crystal; system; method; remark; result
2×1 reconstruction of Si(100) with one OH and one H coadsorbed on each dimer and OH at the same end of every dimer in a row; "reaction O-H* + Ru(tmm)(CO)3 → O-Ru(CO)3(tmm·H)* (Ru(tmm)(CO)3 = tricarbonyl(trimethylenemethane)ruthenium) at a full inhibitor layer of (dimethylamino)trimethylsilane (bound by SiMe3(NMe2) + H* → SiC3H9* + C2H7N; 3.4 per nm²), less one molecule per cell,, 1.18 nm² periodic slab, gas held at 10 Pa"; transition-state theory on optB88-vdW//r2SCAN+rVV10; "not checked against measurements; with estimated vibrations"; lg(k/s⁻¹) for the reaction starting from the adsorbed state, 250 °C -2.5
amorphous HfO2 with 6.7×10¹⁴ OH/cm²; "reaction [C6H5N]H* + ZrCp(NMe2)3 → [C6H5N]Zr(C5H5)(NMe2)2* + HNMe2 (ZrCp(NMe2)3 = (cyclopentadienyl)tris(dimethylamido)zirconium) at a full inhibitor layer of aniline (bound by aniline + OH* → C6H6N* + H2O; 4.2 per nm²), 1.19 nm² periodic slab, gas held at 10 Pa"; transition-state theory on optB88-vdW//r2SCAN+rVV10; "not checked against measurements; from a constrained structure, not a true saddle; one patch of a glass that a learned potential made; with estimated vibrations"; lg(k/s⁻¹) for the reaction starting from the adsorbed state, 250 °C -24.2
methylated amorphous SiO2 (a model of SiOCH), with 2.8 Si-CH3 and 1.4 OH per nm²; "reaction O-[C3H9Si]* + TiI4 → O-TiI3* + [C3H9Si]I at a full inhibitor layer of (dimethylamino)trimethylsilane (bound by SiMe3(NMe2) + H* → SiC3H9* + C2H7N; 0.7 per nm²), 1.45 nm² cell, gas at 10 Pa"; transition-state theory on ωB97M-V//r2SCAN+rVV10; "not checked against measurements; one patch of a glass that a learned potential made; the slab may have a lower form; with estimated vibrations"; lg(k/s⁻¹) for the reaction starting from the adsorbed state, 400 °C -1.4
clean (110) facet of W; "reaction HfI4 → HfI3* + I* at a full inhibitor layer of ethanol (bound by EtOH → C2H5O* + ½ H2; 6.7 per nm²), less one molecule per cell,, 1.48 nm² periodic slab, gas held at 10 Pa"; transition-state theory on optB88-vdW//r2SCAN+rVV10; "not checked against measurements; from a constrained structure, not a true saddle; the inhibitors move aside, over an unknown barrier; the reference layer relaxed to a lower form; the top may be a constrained point on the way into the layer; with estimated vibrations"; "lg(k/s⁻¹) for the reaction starting from the adsorbed state, 250 °C 5.0; log10 of the backward rate constant (s⁻¹) at 250 °C 12.0; log10 of the forward rate per site in s⁻¹ at 250 °C, ignoring the reverse reaction -3.7"
clean (0001) facet of Ru; "reaction [C4H9S]* + Ta(NtBu)(NMe2)3 → NMe2* + [C4H9S]Ta(NtBu)(NMe2)2 (Ta(NtBu)(NMe2)3 = (tert-butylimido)tris(dimethylamido)tantalum) at a full inhibitor layer of butanethiol (bound by BuSH → C4H9S* + ½ H2; 5.7 per nm²), 1.57 nm² periodic slab, gas held at 10 Pa"; transition-state theory on optB88-vdW//r2SCAN+rVV10; "not checked against measurements; a surface atom is drawn up, over an unknown barrier; from a constrained structure, not a true saddle; with estimated vibrations"; lg(k/s⁻¹) for the reaction starting from the adsorbed state, 250 °C -74.1
clean (111) facet of Cu; "reaction Ru(tmm)(CO)3 → Ru(tmm)(CO)2* + CO* (Ru(tmm)(CO)3 = tricarbonyl(trimethylenemethane)ruthenium) at a full inhibitor layer of benzenethiol (bound by PhSH → C6H5S* + ½ H2; 5.4 per nm²), less one molecule per cell,, 1.48 nm² periodic slab, gas held at 10 Pa"; transition-state theory on optB88-vdW//r2SCAN+rVV10; "not checked against measurements; a higher saddle may lie on the way; a lower path may exist; the inhibitors move aside, over an unknown barrier; with estimated vibrations"; lg(k/s⁻¹) for the reaction starting from the adsorbed state, 250 °C -27.1
bare TiN(100) surface; "reaction Mo(CO)6 → Mo(CO)5* + CO* at a full inhibitor layer of pivalic acid (bound by tBuCOOH → C5H9O2* + ½ H2; 3.9 per nm²), 1.78 nm² periodic slab, gas held at 10 Pa"; transition-state theory on optB88-vdW//r2SCAN+rVV10; "not checked against measurements; from a constrained structure, not a true saddle; its electronic state is in doubt; the reference layer relaxed to a lower form; with estimated vibrations"; lg(k/s⁻¹) for the reaction starting from the adsorbed state, 250 °C -46.4
amorphous Al2O3 with 7.2×10¹⁴ OH/cm²; "reaction O-H* + MoO2Cl2 → O-MoO2Cl* + HCl at a full inhibitor layer of (dimethylamino)dimethyl(octyl)silane (bound by SiMe2(nOct)(NMe2) + H* → SiC10H23* + C2H7N; 2.7 per nm²), less one molecule per cell,, 1.11 nm² periodic slab, gas held at 10 Pa"; transition-state theory on optB88-vdW//r2SCAN+rVV10; "not checked against measurements; from a constrained structure, not a true saddle; one patch of a glass that a learned potential made; the slab has a lower form; the top may be a constrained point on the way into the layer; with estimated vibrations"; "lg(k/s⁻¹) for the reaction starting from the adsorbed state, 400 °C 8.7; log10 of the reactive uptake coefficient at 400 °C -3.8"
amorphous Si3N4 surface with 4.3 NH2 nm⁻² and 4.3 NH nm⁻²; reaction Ir(MeCp)(chd) → Ir(MeCp)* + chd (Ir(MeCp)(chd) = (1,3-cyclohexadiene)(methylcyclopentadienyl)iridium), 1.16 nm² periodic slab, gas held at 10 Pa; transition-state theory on optB88-vdW//r2SCAN+rVV10; "r2SCAN+rVV10 missed its lab check on sticking probabilities; a higher saddle may lie on the way; a lower path may exist; its edge-sharing tetrahedra may be unusually reactive; one patch of a glass that a learned potential made; the saddle covers only part of the step; the slab has a lower form; with estimated vibrations"; lg(k/s⁻¹) for the reaction starting from the adsorbed state, 250 °C -15.5